Calculated properties

r2SCAN gives monoclinic AlGdNb2O6 in C2, monoclinic a shear modulus μ of 101 GPa and a Young modulus of 252 GPa.

r2SCAN predicts that monoclinic Cu2Ga2S3Se in C2, monoclinic has a shear modulus μ of 37 GPa and a Young modulus of 97 GPa.

r2SCAN+rVV10 predicts that cubic BiPtSb in P2_13, cubic has a shear modulus μ of 49 GPa and a Young modulus of 128 GPa.

r2SCAN gives tetragonal Al2HgSb4Si in I-4, tetragonal a shear modulus μ of 29 GPa and a Young modulus of 75 GPa.

r2SCAN predicts that monoclinic Ga2GeO5 in C2/m, monoclinic has a shear modulus μ of 66 GPa and a Young modulus of 171 GPa.

PBEsol predicts that cubic IrMo6Si in Pm-3, cubic has a shear modulus μ of 141 GPa and a Young modulus of 364 GPa.

r2SCAN predicts that MnOsAl4 in P4/mmm has a shear modulus μ of 111 GPa and a Young modulus of 268 GPa.

r2SCAN predicts that ZnSe in P42/mnm has a shear modulus μ of 10.8 GPa and a Young modulus of 30.5 GPa. As measured, ZnSe (F-43m) has a shear modulus of 29 GPa (polycrystal, 298 K) and a Young's modulus of 68.9 GPa.